Computed values

When LuSI (Pmmn) is calculated with r²SCAN+D4, the calculated minimum direct band gap is 2.93 eV.

When PbSnI₄ (C2/m) is calculated with DFT-HSE06, the calculated minimum direct band gap is 2.53 eV and the calculated band gap with SOC is 1.96 eV.

We ran DFT-HSE06 on KCuH₂ (R3̄m) and found that its calculated minimum direct band gap is 3.37 eV.

We ran DFT-HSE06 on CaMn₅As₄ (P3̄m1) and found that its calculated minimum direct band gap is 1.66 eV.

We ran DFT-HSE06 on BaO₄H₂ (Pccn) and found that its calculated minimum direct band gap is 5.47 eV.

When Li₄Mg₂CS₂ (P3̄m1) is calculated with DFT-HSE06, the calculated minimum direct band gap is 2.54 eV.

We ran DFT-HSE06 on sodium hexafluoroscandate (Na₃ScF₆) (Fm3̄m) and found that its calculated minimum direct band gap is 7.88 eV.

When AgZn2InSe4 (I-42m) is calculated with DFT-HSE06, the calculated minimum direct band gap is 1.49 eV.